Computed values

According to r2SCAN meta-GGA, ThP2 (Pnma, orthorhombic) has an energy of formation of -1.24 eV per atom.